Crystal; Symmetry; System; Method; V/N [Å3/atom]
tetragonal BaO6SrZr2; P4/mmm, no. 123; (001)-plane biaxial strain: +1.2%; r2SCAN; 14.9